crystal; space group; case; method; remark; largest single-site spin moment (m_max) [μB]
Cr2FeGaN; P4/mmm; neutral Fe-on-Ga antisite, 30-atom cell; r2SCAN meta-GGA; doubtful; 3.069